Calculated properties

Calculations on the reaction aniline → NHPh* + H* (dissociative adsorption) on bare Mo(110) (1.12 nm² cell) with r2SCAN+rVV10 yield a q$_{Bader}$ of the reacting Mo atom at the TS of 0.26 e, a q$_{Bader}$ of the reacting N atom at the TS of -1.16 e and a q$_{Bader}$ of the reacting H atom at the TS of -0.01 e.
Calculations on the reaction MoF5* + H2 → MoHF4* + HF on SiOCH-like methylated a-SiO$_{2}$ (2.8 Si-CH$_{3}$/nm², 1.4 OH/nm²) after MoF$_{6}$ has reacted with surface O-H to give surface O-MoF$_{5}$ and release HF (slab cell with a surface area of 1.45 nm²) with r2SCAN+rVV10 (remark: one patch of a glass that a learned potential made; the slab may have a lower form) yield a Bader partial charge on the reacting Mo atom in the transition-state structure of 3.04 e and a Bader partial charge on the reacting F atom in the transition-state structure of -0.64 e.
Calculations on the reaction N-H* + Mo(NtBu)2(NMe2)2 → N-Mo(NtBu)2(NMe2)* + HNMe2 (Mo(NtBu)2(NMe2)2 = bis(tert-butylimido)bis(dimethylamido)molybdenum) on AlN(0001) fully covered by NH$_{2}$ and NH$_{3}$ in a 3:1 ratio, one per top Al site (slab cell with a surface area of 1.00 nm²) with r2SCAN+rVV10 (remark: the polar slab has an unscreened field) yield a Bader partial charge on the reacting Mo atom in the transition-state structure of 2.26 e.
Calculations on the reaction O-H* + MoOCl4 → O-MoCl4(OH)* on amorphous Si$_{2}$N$_{2}$O with surface coverages of 1.7 nm⁻² for NH$_{2}$, 3.4 nm⁻² for OH and 3.4 nm⁻² for NH (slab cell with a surface area of 1.18 nm²) with r2SCAN+rVV10 (remark: one patch of a glass that a learned potential made; the slab has a lower form) yield a Bader partial charge on the reacting Mo atom in the transition-state structure of 2.57 e.
Calculations on the reaction MoCl5 → MoCl4* + Cl* at a full inhibitor layer of tris(dimethylamino)(methyl)silane (bound by SiMe(NMe2)3 → SiC5H15N2* + C2H6N*; 1.3 per nm²), less one molecule per cell, on bare (110) face of tungsten (slab cell with a surface area of 1.48 nm²) with r2SCAN+rVV10 yield a Bader partial charge on the reacting Mo atom in the transition-state structure of 0.99 e and a Bader partial charge on the reacting Cl atom in the transition-state structure of -0.63 e.
With r2SCAN+rVV10, we obtain for the reaction MoO2Cl* + H2 → MoHOCl(OH)* on amorphous TiO2 with 4.1 OH per nm², carrying the product of O-H* + MoO2Cl2 → O-MoO2Cl* + HCl (1.46 nm² cell) (remark: one patch of a glass that a learned potential made; the precursor's own reaction is doubtful) a Bader partial charge on the reacting Mo atom in the transition-state structure of 2.59 e and a Bader partial charge on the reacting O atom in the transition-state structure of -1.04 e.
Calculations on the reaction MoO2Cl* + H2 → MoHO2* + HCl on TiN(111), with a full layer of O in the places of the next N, and H on one O in three, carrying the product of O-H* + MoO2Cl2 → O-MoO2Cl* + HCl (slab cell with a surface area of 0.93 nm²) with r2SCAN+rVV10 (remark: a structure isn't fully relaxed) yield a Bader partial charge on the reacting Mo atom in the transition-state structure of 2.36 e and a Bader partial charge on the reacting Cl atom in the transition-state structure of -0.32 e.
With r2SCAN+rVV10, we obtain for the reaction O-H* + MoOF4 → O-MoOF3* + HF on a-HfO$_{2}$ with a surface OH coverage of 6.7 per nm² (slab cell with a surface area of 1.19 nm²) (remark: one patch of a glass that a learned potential made; the saddle covers only part of the step) a Bader partial charge on the reacting Mo atom in the transition-state structure of 3.07 e and a Bader partial charge on the reacting F atom in the transition-state structure of -0.67 e.
Calculations on the reaction MoOCl4 → MoCl4* + O* on bare (0001) face of cobalt (slab cell with a surface area of 0.84 nm²) with r2SCAN+rVV10 (remark: other bonds change too) yield a Bader partial charge on the reacting Mo atom in the transition-state structure of 1.45 e and a Bader partial charge on the reacting O atom in the transition-state structure of -1.05 e.
With r2SCAN+rVV10, we obtain for the reaction MoO2Cl2 → MoOCl2* + O* on 0.25 ML O(hcp)/Ru(0001) in the (2×2) phase (slab cell with a surface area of 1.01 nm²) a Bader partial charge on the reacting Mo atom in the transition-state structure of 1.97 e and a Bader partial charge on the reacting O atom in the transition-state structure of -0.89 e.
With r2SCAN+rVV10, we obtain for the reaction Mo(CO)5* + H2 → Mo(CO)4(H2)* + CO on amorphous Ta2O5 surface with 4.7 OH groups per nm² after chemisorption of Mo(CO)6 as Mo(CO)5* with elimination of CO (slab cell with a surface area of 1.27 nm²) (remark: one patch of a glass that a learned potential made; the reference surface relaxed to a lower form; the saddle may be that of another motion; the slab has a lower form) a Bader partial charge on the reacting Mo atom in the transition-state structure of 1.53 e and a Bader partial charge on the reacting C atom in the transition-state structure of 1.21 e.
With r2SCAN+rVV10, we obtain for the reaction MoF6 → MoF5* + F* (dissociative adsorption) on Ir(111) surface, no adsorbates or surface termination groups (lateral cell area of 1.02 nm²) (remark: other bonds change too) a q$_{Bader}$ of the reacting Mo atom at the TS of 2.59 e and a q$_{Bader}$ of the reacting F atom at the TS of -0.62 e.
With r2SCAN+rVV10, we obtain for the reaction MoO2Cl2 → MoOCl2* + O* on clean CoSi$_{2}$(111) surface with Si-Co-Si trilayer termination (slab cell with a surface area of 1.10 nm²) (remark: other bonds change too) a Bader partial charge on the reacting Mo atom in the transition-state structure of 1.20 e and a Bader partial charge on the reacting O atom in the transition-state structure of -1.41 e.
Calculations on the reaction MoCp2H2 → MoH2(C5H5)* + C5H5* (MoCp2H2 = bis(cyclopentadienyl)dihydridomolybdenum) on bare (111) face of platinum (slab cell with a surface area of 1.07 nm²) with r2SCAN+rVV10 (remark: its electronic state is in doubt) yield a Bader partial charge on the reacting Mo atom in the transition-state structure of 1.36 e.